First-principles data

C6H7N2NaO6 (P-1) by r2SCAN+rVV10 -> energy above hull 170 meV/atom, cohesive energy 4.85 eV/atom, density 1.76 g/cm³